Computed values

Within r2SCAN, an O atom (bonded to 2 Ga and 1 Zn; 2.78 Å from the defect) at interstitial H (charge -1; as H on metal; nearest metals Ga at 1.6 Å, Zn at 2.1 Å, Ga at 3.2 Å, Zn at 3.4 Å and In at 3.7 Å) in low-density a-InGaZnO₄ model with ρ = 4.75 g·cm⁻³ (remark: such values missed their lab check; a learned potential made the glass; usually not the lowest form at this charge) is found to have a quadrupole coupling C_Q of ¹⁷O of 4.65 MHz and a field-gradient asymmetry η of 0.69.
A Cᵢ center in beta-silicon nitride (global-minimum configuration found for each charge state) was studied in r2SCAN (remark: the supercell may bias an open shell's anisotropy; not checked against measurements), where its lowest principal value of the elastic dipole (positive if it expands the crystal) (charge -1, Fermi level at the valence band top) equals 1.8 eV, its middle principal value of the elastic dipole (positive if it expands the crystal) (charge -1, Fermi level at the valence band top) equals 7.8 eV and its highest principal value of the elastic dipole (positive if it expands the crystal) (charge -1, Fermi level at the valence band top) equals 14.1 eV.